optB88-vdW run on KTlLi3I5 (Cm) (remark: doubtful: it includes the strain energy of another functional's geometry) finished: ΔH_mix relative to K2Li3I5 (C2/m) and Tl2Li3I5 (C2/m) = 0.417 meV per atom